{"compound": "La3Sb2S", "space_group": "P-3m1", "method": "DFT-PBEsol", "basal-plane ρλ [10⁻¹⁶ Ω m²]": 27.15, "bulk resistivity × MFP, c direction [10⁻¹⁶ Ω m²]": 45.35, "ν (Hill average)": 0.271, "polycrystalline longitudinal sound velocity [km s⁻¹]": 4.220, "polycrystalline transverse sound velocity [km s⁻¹]": 2.364, "Debye temperature (elastic) [K]": 251.1}
{"compound": "ZrTaRu", "space_group": "I4mm", "method": "DFT-r2SCAN", "basal-plane ρλ [10⁻¹⁶ Ω m²]": 12.51, "bulk resistivity × MFP, c direction [10⁻¹⁶ Ω m²]": 26.74}